Computed values

Crystal & Space group & Method & Result \\
\hline
HoNiPb & F-43m & r2SCAN & formation enthalpy -0.49 eV/atom \\
La4Co3IO14 & P1 & r2SCAN+U & density ρ 6.14 g/cc; energy above the convex hull of competing phases 129 meV atom⁻¹ \\